First-principles data

Q: What does ωB97M(2)//PBE0-D3(BJ) give for the gas-phase reaction LaCp2(NiPr2) → LaCp2 + NiPr2 (remark: not checked against measurements)?
A: The bond dissociation energy at 298 K (as an enthalpy) is 354.0 kJ/mol.

Q: What does r²SCAN+rVV10 give for the reaction SiMe3(NMe2) → SiMe3* + NMe2* (SiMe3(NMe2) = (dimethylamino)trimethylsilane) on amorphous InGaZnO₄ surface bearing 6.9 OH groups per nm² (1.16 nm² of surface per supercell) (remark: this method missed its lab check on barriers; a lower path may exist; one patch of a glass that a learned potential made; the slab has a lower form)?
A: The activation barrier relative to the adsorbed state is 0.78 eV and the energy of the transition state with respect to the separated reactants is -0.24 eV.

Q: What does r²SCAN+rVV10 give for atomic fluorine on an amorphous Ta₂O₅ surface with 4.7 OH groups per nm² (0.79/nm² coverage) (remark: not checked against measurements; one small patch, and a learned potential made the glass; the surface is metastable, as it has a lower form)?
A: The binding energy to the surface (negative if bound) is -2.49 eV and the adsorption energy using one-half the total energy of free F₂ as the zero is -1.62 eV.

Task: estimate the HSE06 hybrid DFT result for an Al dangling bond (backed by three N) near the interface of Si₃N₄ on the polar faces of Al₀.₂₅Ga₀.₇₅N (0.7 Å into the Al0.25Ga0.75N from interface 1, the metal face, (0001), of Al0.25Ga0.75N against Si3N4, total charge +1, reaction: Al-H + H on an anion → bare Al + H2) (remark: one path at one site in one model; not checked against measurements).
Answer: initial state (IS) energy with the zero set at the noninteracting neutral dangling bond, gas-phase H₂ and Al₀.₂₅Ga₀.₇₅N valence-band-edge hole -3.87 eV, transition state (TS) energy with the zero set at the non-interacting neutral dangling bond, gas-phase H₂ and Al₀.₂₅Ga₀.₇₅N valence-band-edge hole -2.78 eV and energy of the final state with respect to the bare neutral dangling bond, a free H₂ molecule and a hole at the Al₀.₂₅Ga₀.₇₅N valence band maximum -2.97 eV

Q: What does LAK + Landauer transport give for N at the [1-10]-tilt Σ11 (113) symmetric grain boundary in fcc Cu (interstitial impurity, 4.72 impurity atoms per nm²) (remark: the same calculation in r2SCAN missed its lab check on pure metals' clean boundaries; may not be converged)?
A: The ΔγGB (specific resistance change from the clean GB) is 0.729 fΩ m², the Sharvin-corrected specific resistance is 0.796 fΩ m², the average reflection probability R is 47.4 % and the area-normalized Landauer conductance is 0.5955 ×10¹⁵ S/m².

Task: estimate the ωB97X-D3(BJ) result for the association complex formed by NbF₅ and Al(C₂H₅)₃ in the gas phase before they exchange ligands to yield Nb(C₂H₅)F₄ and Al(C₂H₅)₂F (spin singlet).
Answer: S − S(separated reactants) at 298 K and 1 bar -177.6 J/(mol K), Nb–C distance for the extra bond between the two reactants 3.05 angstrom, Mayer bond order of the additional Nb–C bond between the two reactants 0.20, Nb–H distance for the extra bond between the two reactants 2.26 angstrom, Mayer bond order of the additional Nb–H bond between the two reactants 0.15 and net Hirshfeld charge on the first reactant moiety 0.14 e

Q: What does HSE06 hybrid DFT give for Hᵢ in MgO (defect charge of +1)?
A: The H self-force constant along the softest principal axis is 4.4 eV/Å², the H self-force constant in the principal direction of intermediate stiffness is 4.4 eV/Å² and the on-site force constant of H along the stiffest direction is 44.3 eV/Å².

Q: What does r²SCAN+rVV10 with HSE06 band edges give for Sn_Cd in wurtzite CdS (remark: a further charge may be stable)?
A: The most positive stable charge state is 2 e and the minimum stable charge q_min is 0.00 e.

Q: What does scalar-relativistic r²SCAN give for a neutral Al atom interacting with a neutral Kr atom in vacuum (lowest-energy electronic solution found, head-on encounter, energy as ECM) (remark: not checked against measurements)?
A: The minimum interatomic separation R_min in a collision at 1 eV is 2.322 angstrom, the minimum interatomic separation R_min in a collision at 3 eV is 1.984 angstrom, the minimum interatomic separation R_min in a collision at 10 eV is 1.635 angstrom, the minimum interatomic separation R_min in a collision at 30 eV is 1.333 angstrom, the minimum interatomic separation R_min in a collision at 100 eV is 0.994 angstrom and the minimum interatomic separation R_min in a collision at 300 eV is 0.722 angstrom.

Task: estimate the ωB97M-V//ωB97X-D3(BJ) result for gaseous SbClBr (name: bromochloroantimony).
Answer: Sb 5p weight in the hole orbital created by vertical ionization 77 %, Br 4p weight in the hole orbital created by vertical ionization 12 %, Cl 3p weight in the hole orbital created by vertical ionization 9 % and hole-orbital RMS radius (vertical ionisation) 1.9 angstrom

Task: estimate the r²SCAN-D4//ωB97X-D3(BJ) result for the gas-phase dissociative electron attachment e⁻ + MoPhF5 → MoF5⁻ + Ph (remark: not checked against measurements).
Answer: Eth (thermochemical, 0 K) -1.23 eV

Task: estimate the r²SCAN-D4//ωB97X-D3(BJ) result for dissociative ionization of gaseous SiH₃(OAc) into SiH₂(OAc) + H⁺ + 2 e⁻ by electron impact (remark: not checked against measurements).
Answer: Eth (thermochemical, 0 K) 17.38 eV